Compound; Space group; System; Method; Smallest ħω of the three localized He modes in a rigid host lattice [meV]; Second-lowest of the three local vibrational mode energies of He (host atoms fixed) [meV]; Vibrational quantum hν of He in a rigid host (stiffest of three modes) [meV]
TiAlN₂ (titanium aluminum nitride); No. 141; He interstitial (Heᵢ), favoured site, nearest neighbours of He being 2 Ti, 4 N and 2 Al; DFT (r2SCAN); 105; 109; 118